Computed values

We ran r²SCAN+D3(BJ) on realgar (AsS) [P21/c] and found that its shortest center-to-vertex distance in the S coordination polyhedron is 2.236 angstrom and its first-shell S bond distance (max.) is 2.252 angstrom.